[MVS] ordered Ta1.5Nb1.5W (Imm2), under 4 GPa pressure: computed band gap = 0.00 eV